DFT results

crystal	space group	system	functional	remark	result
C	Fd-3m	Mg on C's site next to a vacancy of C, charge -3, spin 1/2, about Ci symmetry, nucleus: C with 4 C at 1.53 to 1.55 Å, 4.45 Å from the atom with the most spin, mean of 2 alike	PBEsol on HSE06 geometries	not a gapped ground state in this method	A$_{iso}$(¹³C) 8.03 MHz; dipolar ¹³C hyperfine coupling constant T (A∥ = a$_{iso}$ + 2T) 1.19 MHz; net unpaired spin inside the atomic Voronoi polyhedron 0.009 electrons
4H-silicon carbide	-	complex formed by a vanadium-on-Si substitution and interstitial F, 4H polytype, charge -1, spin 1/2, on the hexagonal site of Si, about Cs symmetry, nucleus: C with 3 Si at 1.83 to 1.90 Å and 1 V at 2.03 Å, 2.03 Å from the atom with the most spin, mean of 3 alike	r2SCAN on HSE06 geometries	in a test radical the isotropic part was over 25% off the all-electron value	A$_{iso}$(¹³C) -16.6 MHz; dipolar ¹³C hyperfine coupling constant T (A∥ = a$_{iso}$ + 2T) -1.30 MHz